Simulation summary

1. rhombohedral NaBiSeTe (R3m), neutral missing Na atom (VNa), 28-atom cell, from the pure elements: MACE-MPA-0+D3(BJ) (machine-learned potential) formation energy 2.03 eV